When an O atom (of a hydroxyl; neighbours Ga at 1.98 Å (which has 5 O), Ga at 2.10 Å (5 O), In at 2.14 Å (6 O); H at 1.005 Å; 1.01 Å from the defect) at interstitial H (charge +1; as a hydroxyl; nearest metals Ga at 2.5 Å, Ga at 2.6 Å, In at 2.7 Å, In at 2.8 Å and In at 2.9 Å) in amorphous In-Ga oxide (In:Ga = 2:1) (1 eV broadening, energy scale calibrated to ZnO's measured peak) is calculated with LAK with a full core hole on r2SCAN geometries (remark: such values missed their lab check; a learned potential made the glass), the O K-edge onset energy (σ = 0.25 Mb) is 534.02 eV, the O K-edge XAS centroid (528–548 eV) is 540.02 eV, the energy of the 1st of 3 peaks in the oxygen K-edge X-ray absorption spectrum is 535.7 eV, the energy of the 2nd of 3 peaks in the O K-edge XANES is 538.4 eV and the O K-edge photoabsorption peak location (no. 3 of 3) is 541.5 eV. We ran r2SCAN+rVV10 on the reaction O-H* + O-La(OH)2* → (O)2La(OH)* + H2O (condensation; following O-H* + LaCp3 → O-La(C5H5)2* + CpH and then O-La(C5H5)2* + H2O → O-La(C5H5)(OH)* + CpH and then O-La(C5H5)(OH)* + H2O → O-La(OH)2* + CpH; the grafted La is bonded to one O and two OH of the surface) on hydroxylated α-Al2O3(0001), with 15.3 bridging OH per nm² (in-plane supercell area of 1.37 nm²) and found that its E_HOMO − E_vac of the slab after the reaction step with any gaseous product removed is -5.17 eV, its energy of the slab's lowest unoccupied state relative to the vacuum level after reaction and removal of any gas-phase product is -0.85 eV and its outward dipole of the supercell after the reaction and removal of any gaseous by-product, minus that of the pre-reaction surface is 0.10 e Å.